{"compound": "ferroelectric o-phase (Pca21) Hf0.5Zr0.5O2 (001) layer between two grounded V (111) contacts", "system": "8 cation planes thick, ordered alloy, bcc V strained to fit the film, abrupt single-domain model, polarization counted from cubic fluorite, planes counted from the interface that the polarization points away from", "method": "r2SCAN+rVV10", "remark": "not checked against measurements; an electrode reconstructed", "local cation–anion polar displacement normal to the interface at cation plane 2 [angstrom]": 0.30, "local cation–anion polar displacement normal to the interface at cation plane 3 [angstrom]": 0.30, "local cation–anion polar displacement normal to the interface at cation plane 4 [angstrom]": 0.30, "local cation–anion polar displacement normal to the interface at cation plane 5 [angstrom]": 0.30, "local cation–anion polar displacement normal to the interface at cation plane 6 [angstrom]": 0.30, "local cation–anion polar displacement normal to the interface at cation plane 7 [angstrom]": 0.29}